Computed values

BaPtSb in P-6m2; PBE; formation energy -0.95 eV per atom
TaMoSn$_2$S$_8$ in Pmm2; PET-OMat-S (machine-learned potential) (remark: doubtful: it includes the strain energy of another functional's geometry); formation energy -0.39 eV per atom
WRu$_6$ in I4/mmm; PET-OMat-S (machine-learned potential); formation energy 0.11 eV per atom
ScInAl2N4 in Aem2; PBE; formation energy -0.99 eV per atom
SnGe$_3$SSe$_3$ in Pm; rev-vdW-DF2; formation energy -0.33 eV per atom
FeNiB$_2$ in P2/c; PBEsol; formation energy -0.39 eV per atom
CdSnSi$_2$O$_7$ in C2; PBE; formation energy -2.14 eV per atom
ordered Sn$_{0.2}$Si$_{0.8}$C in R3m; PBE (remark: doubtful: it includes the strain energy of another functional's geometry); formation energy 0.11 eV per atom
PbGe$_3$S$_2$Se$_2$ in Imm2; MACE-MPA-0 (machine-learned potential); formation energy -0.28 eV per atom
Sr2SO in P4/mmm; SevenNet-0 (machine-learned potential); formation energy -2.24 eV per atom
HfWO$_5$ in Pmn2$_1$; r2SCAN; formation energy -2.81 eV per atom
ZrNiSi2 in Pmc21; PBEsol; formation energy -0.52 eV per atom
GaAlAsSb in P3m1; LDA (remark: doubtful: it includes the strain energy of another functional's geometry); formation energy -0.24 eV per atom
AgInSSe in I2$_1$2$_1$2$_1$; PBE; formation energy -0.43 eV per atom
BaFe$_2$SnO$_6$ in P4/mmm; PBE; formation energy -1.47 eV per atom
LaYAl2O6 in P4/mmm; PBE; formation energy -3.20 eV per atom
In5P2As3 in R3m; PBEsol; formation energy -0.19 eV per atom
YInV$_2$O$_8$ in I-4; PBE; formation energy -2.48 eV per atom
GeSi5N8 in I-4; PBEsol; formation energy -1.00 eV per atom
MoSiC$_2$ in P3m1, P3m1 order with 38% unlike pairs; PBE; formation energy 0.23 eV per atom
ordered Al$_{0.25}$Ga$_{0.75}$N in Pmm2; LDA; formation energy -0.61 eV per atom
ordered In$_{0.5}$Ga$_{0.5}$P in Cm; PBEsol; formation energy -0.29 eV per atom
TaNb$_2$Ni$_9$ in P6$_3$mc; PBE; formation energy -0.22 eV per atom
Pb$_2$HfSnO$_6$ in Amm2; PBEsol; formation energy -2.08 eV per atom